Simulation summary

HSE06 hybrid DFT gives the (111) facet of Ti6In2N (titanium indium nitride) in Fm-3m, No. 225 (9.5 Å thin film) a vacuum work function of 4.61 eV.

DFT (PBEsol) gives the (100) facet of CoAu8 intermetallic in I4/mmm, No. 139 (13.0 Å thin film) (remark: not the ground state) a vacuum work function of 5.07 eV.

DFT (PBEsol) predicts that the (11-20) surface of YAgAl4Ge2 in R-3m (8.4 Å film) has a vacuum work function of 4.23 eV.

SG4 gives a (11-20)-oriented film of Y3C2 (yttrium carbide) (~7 Å thick) a vacuum work function of 2.35 eV.

HSE06 hybrid DFT gives the (010) facet of Au3Ag2CuIn2 intermetallic in Cm, No. 8 (6.0 Å thin film) a vacuum work function of 4.37 eV.

DFT (PBEsol) gives the (101) facet of Ga6Sn intermetallic in P4/nbm, No. 125 (4.7 Å thin film) a vacuum work function of 4.29 eV.

DFT (PBEsol) gives the (110) facet of B2 ScIr (6.8 Å thin film) a vacuum work function of 4.29 eV.

DFT (PBEsol) gives the (110) facet of NbMoPd4 intermetallic in Pmmm, No. 47 (9.0 Å thin film) a vacuum work function of 4.95 eV.

rMS-RPBEl gives the (100) facet of Nb5Bi intermetallic in Cmmm, No. 65 (4.6 Å thin film) a vacuum work function of 4.10 eV.

rVV10 predicts that a sheet of TaW2S3Se3 in Cm (2 layers) (remark: doubtful) has a vacuum work function of 5.29 eV.

DFT (PBEsol) predicts that a (100) film of MgLa2P2 (about 12 Å thick (on the ordered crystal's own axes), with Sc for the outermost La) has a vacuum work function of 3.42 eV.

HSE06 hybrid DFT predicts that the (001) facet of YCo4Sn6 intermetallic in I-42m, No. 121 (13.9 Å thin film) has a vacuum work function of 4.90 eV.